DFT results

Compound  Symmetry  System  Theory  Remark  Result
ecandrewsite (zinc metatitanate)  -  -  r2SCAN+rVV10  -  volume 10.2 Å³ per atom
Li2BaP2  I4/mmm  -  PET-OMAD-S (machine-learned potential)  -  shear modulus (Hill average) 46.27 GPa; Young's modulus (Hill average) 102.1 GPa; elastic constant C11 123.1 GPa; elastic constant C12 5.39 GPa; elastic constant C13 11.87 GPa; elastic constant C33 85.54 GPa
Ba2OsBiO6  R-3  -0.75% uniaxial strain parallel to [1-100]  SOGGA  not the ground state; doubtful: the cells may differ in a second way, such as a distortion that only some of them made, so their differences needn't come from the stated change  volume 15.1 Å³ per atom
K2MgZnAu2Se4  C222  -  PBEsol  -  volume 26.0 Å³ per atom